{"compound": "NbCo2Al4", "space_group": "R-3m, no. 166", "method": "r²SCAN", "magnetic moment [Bohr magnetons per atom]": 0.00}